First-principles data

Calculations on UCu2Ge2 in I4/mmm with r2SCAN yield a formation enthalpy of -0.34 eV per atom.

With r2SCAN+rVV10, we obtain for Ba2RhBiN in P4/mmm a formation enthalpy of -0.76 eV per atom.

Calculations on Sr4InGe in C2/c with r2SCAN yield a formation enthalpy of -0.48 eV per atom.

Calculations on HfNb3Ru4 in Pmmm with r2SCAN yield a formation enthalpy of -0.37 eV per atom.

Calculations on BaAgAu2Zn in I-4m2 with r2SCAN yield a formation enthalpy of -0.46 eV per atom.

With r2SCAN+U, we obtain for Ca7Cu17O24 in Pmm2 a formation enthalpy of -1.51 eV per atom.

Calculations on LiCuNpSe3 in Cmcm with r2SCAN yield a formation enthalpy of -1.25 eV per atom.

With r2SCAN, we obtain for Rb2PoTe3O12 in R-3m a formation enthalpy of -1.30 eV per atom.

Calculations on K2CaCl6 in C2/m with r2SCAN+rVV10 yield a formation enthalpy of -1.97 eV per atom.

With r2SCAN, we obtain for Ca2Pt4Ga3 in Cmce a formation enthalpy of -0.97 eV per atom.

With r2SCAN, we obtain for InGaTeO6 in P-31c a formation enthalpy of -1.61 eV per atom.

Calculations on MgPd6Pt5 in Cmmm with r2SCAN yield a formation enthalpy of -0.20 eV per atom.

With r2SCAN, we obtain for CaTiF6 in R-3 a formation enthalpy of -3.91 eV per atom.

With r2SCAN+rVV10, we obtain for C8H7ClO3 in P21 a formation enthalpy of -0.37 eV per atom.

With r2SCAN, we obtain for MgPd3Sb in P2/m a formation enthalpy of -0.51 eV per atom.

With r2SCAN, we obtain for Mg2RhAl4Ge2 in I4/mmm a formation enthalpy of -0.41 eV per atom.

Calculations on Ta4Nb2Ga3C3 in C2/c with r2SCAN yield a formation enthalpy of -0.59 eV per atom.

Calculations on Bi2SeI in R-3m with r2SCAN+rVV10 yield a formation enthalpy of -0.34 eV per atom.

With r2SCAN, we obtain for Zr2Pd2InSb in I-42d a formation enthalpy of -0.83 eV per atom.

With r2SCAN+U, we obtain for ZnNiGe2O6 in P21/c a formation enthalpy of -1.74 eV per atom.

With r2SCAN, we obtain for Ba3AgGa4 in Pmmn a formation enthalpy of -0.42 eV per atom.

With r2SCAN, we obtain for SrYPt2 in P4/mmm a formation enthalpy of -1.09 eV per atom.

Calculations on SrCa2V2O8 in R-3m with r2SCAN yield a formation enthalpy of -3.09 eV per atom.

With r2SCAN, we obtain for CsCl-type LiHg in Pm-3m a formation enthalpy of -0.38 eV per atom. As measured, it has a formation enthalpy of -88 kJ/mol.